{"compound": "HfNb2TiO8", "space_group": "Imm2", "method": "DFT (PBEsol)", "average DOS within approximately ±0.4 eV of the Fermi level [states/eV per atom]": 0.558}
{"compound": "Sc2Ga2Al", "space_group": "P4/mbm", "method": "HSE06 hybrid DFT", "average DOS within approximately ±0.4 eV of the Fermi level [states/eV per atom]": 0.380}
{"compound": "U2AsN2", "space_group": "P-3m1", "system": "neutral vacancy on the U sublattice (V_U), 30 atoms per supercell", "method": "DFT-LDA", "average DOS within approximately ±0.4 eV of the Fermi level [states/eV per atom]": 1.687, "electron spin polarization in an energy window around EF [%]": 31.87, "total spin moment per cell [Bohr magnetons]": 7.729, "maximum site-projected spin moment [Bohr magnetons]": 0.827}
{"compound": "Nb4WSe10", "space_group": "Cm", "system": "neutral vacancy on the Nb sublattice (V_Nb) (site 4 of 4), 45 atoms per supercell", "method": "rev-vdW-DF2", "average DOS within approximately ±0.4 eV of the Fermi level [states/eV per atom]": 0.610}